Cu<sub>2</sub>Mn<sub>3</sub>O<sub>8</sub> [C2/m, #12] was studied in DFT-HSE06, where its calculated minimum direct band gap equals 3.02 eV.